[ωB97M-V//ωB97X-D3(BJ)] gaseous IrCp(NMe3), name: (cyclopentadienyl)(trimethylamine)iridium: change in the cation's energy on relaxing from the neutral's geometry (the cation is rearranged) = -0.52 eV
[ωB97M-V//ωB97X-D3(BJ)] gaseous GeCl2(CO), name: carbonyldichlorogermanium: change in the cation's energy on relaxing from the neutral's geometry = -0.57 eV, change in the anion's energy on relaxing from the neutral's geometry = -0.77 eV
[ωB97M-V//ωB97X-D3(BJ)] gaseous Sn(allyl)Me3, name: (allyl)trimethyltin: change in the cation's energy on relaxing from the neutral's geometry = -0.81 eV
[ωB97M-V//ωB97X-D3(BJ)] gaseous PH2(OSiMe3), name: (trimethylsiloxy)phosphine: change in the cation's energy on relaxing from the neutral's geometry = -1.09 eV
[ωB97M-V//ωB97X-D3(BJ)] gaseous MoCp(allyl), name: (allyl)(cyclopentadienyl)molybdenum (remark: a ground state's spin is unsure): change in the cation's energy on relaxing from the neutral's geometry = -0.53 eV, change in the anion's energy on relaxing from the neutral's geometry = -0.15 eV
[ωB97M-V//ωB97X-D3(BJ)] gaseous SnMeI3, name: triiodo(methyl)tin: change in the cation's energy on relaxing from the neutral's geometry = -0.69 eV, change in the anion's energy on relaxing from the neutral's geometry = -1.23 eV
[ωB97M-V//ωB97X-D3(BJ)] gaseous GaH2(SiMe3), name: dihydrido(trimethylsilyl)gallium: change in the cation's energy on relaxing from the neutral's geometry = -0.87 eV, change in the anion's energy on relaxing from the neutral's geometry = -0.16 eV
[ωB97M-V//ωB97X-D3(BJ)] gaseous SiF3I, name: trifluoroiodosilane: change in the cation's energy on relaxing from the neutral's geometry = -0.41 eV
[ωB97M-V//ωB97X-D3(BJ)] gaseous ZnH(iPr), name: hydrido(isopropyl)zinc: change in the cation's energy on relaxing from the neutral's geometry = -0.59 eV
[ωB97M-V//ωB97X-D3(BJ)] gaseous GeH2Et, name: ethyldihydridogermanium: change in the cation's energy on relaxing from the neutral's geometry = -0.82 eV, change in the anion's energy on relaxing from the neutral's geometry = -0.60 eV
[ωB97M-V//ωB97X-D3(BJ)] gaseous NbCl5, name: niobium pentachloride: change in the cation's energy on relaxing from the neutral's geometry = -1.14 eV, change in the anion's energy on relaxing from the neutral's geometry = -0.35 eV
[ωB97M-V//ωB97X-D3(BJ)] gaseous BCl2(OMe), name: dichloro(methoxy)borane: change in the cation's energy on relaxing from the neutral's geometry = -0.51 eV